DFT results

gadolinium niobate (GdNbO<sub>4</sub>) (#88), (101) slab, film thickness 4.7 Å
functional: r2SCAN+SOC
remark: doubtful: it includes the strain energy of another functional's geometry
surface energy per unit area: 1.16 J/m2

Mg<sub>2</sub>TiAu<sub>3</sub> (#123), (110) slab, film thickness 8.9 Å
functional: DFT-PBEsol
remark: doubtful
electron spin polarization in an energy window around E<sub>F</sub>: 2.22 %

Ni<sub>2</sub>AuSn (#139), (101) slab, film thickness 8.8 Å
functional: DFT-HSE06
DOS near E<sub>F</sub> (about ±0.2 eV): 0.436 states/eV per atom

Pb<sub>2</sub>CdSeTe<sub>2</sub> (#156), substitutional S on the Te site (S<sub>Te</sub>) (next to 6 Pb), sublattice concentration 1/8
functional: DFT-PBEsol
computed largest eigenvalue gap in the neighborhood of the Fermi level: 0.255 eV
computed ε(lowest unoccupied) − ε(highest occupied): 0.255 eV

aluminum (Al) (#213), Ge at a substitutional site (Ge<sub>Al</sub>) (site 1 of 2), sublattice concentration 1/40
functional: DFT-PBEsol
ΔE<sub>sub</sub>: 0.18 eV

Sr<sub>6</sub>S<sub>5</sub>Se (#12), substitutional Sc on the Sr site (Sc<sub>Sr</sub>) (site 1 of 2), sublattice concentration 1/24
functional: DFT-HSE06
remark: doubtful: the step to a band edge, which was taken from another method's bands, may not hold here
computed largest eigenvalue gap in the neighborhood of the Fermi level: 3.393 eV

Mg<sub>4</sub>YPt<sub>2</sub> (#136)
functional: DFT-r2SCAN
V/N: 20.0 Å^3/atom

Cs<sub>2</sub>Li<sub>2</sub>ZrSe<sub>4</sub> (#21), substitutional S on the Se site (S<sub>Se</sub>), sublattice concentration 1/16
functional: DFT-HSE06
computed largest eigenvalue gap in the neighborhood of the Fermi level: 3.449 eV
computed ε(lowest unoccupied) − ε(highest occupied): 3.449 eV

RbScO<sub>2</sub> (#122), (110) slab, film thickness 8.4 Å
functional: DFT-HSE06
computed E<sub>gap</sub>: 3.88 eV

BaSr2CrF8 (P-1), (110) surface, 3.5 Å film
functional: DFT-r2SCAN
surface energy per unit area: 0.38 J/m2

ScNiSn (#62), (100) slab, film thickness 9.9 Å
functional: DFT-PBEsol
surface energy per unit area: 1.69 J/m2

ScCoH<sub>3</sub> (#63)
functional: PBEsol+SOC
computed E<sub>gap</sub>: 0.00 eV

Pb<sub>4</sub>SnSe<sub>2</sub>Te<sub>3</sub> (#44), (010) slab, film thickness 6.3 Å
functional: MACE-MPA-0 (machine-learned potential)
surface energy per unit area: 0.08 J/m2

TaRh<sub>2</sub>Al (#139)
functional: DFT-PBEsol
DOS near E<sub>F</sub> (about ±0.2 eV): 0.468 states/eV per atom
Fermi velocity averaged over the Fermi surface: 3.522 10⁵ m/s
G<sub>VRH</sub>: 81.41 GPa
Hill Young's modulus E<sub>H</sub>: 219.2 GPa
elastic constant C<sub>11</sub>: 293.6 GPa
elastic constant C<sub>12</sub>: 211.2 GPa

Cr<sub>3</sub>CAs (#63), neutral Cr-on-As antisite defect (Cr<sub>As</sub>), 30 atoms/cell
functional: DFT-PBEsol
remark: not the ground state
DOS near E<sub>F</sub> (about ±0.4 eV): 0.965 states/eV per atom
electron spin polarization in an energy window around E<sub>F</sub>: 3.00 %
total spin magnetic moment of the cell: 3.378 μ_B
maximum atom-resolved spin moment: 0.847 μ_B

PbMgAsO<sub>4</sub>Cl (#15)
functional: DFT-PBEsol
E<sub>f</sub>: -1.53 eV atom⁻¹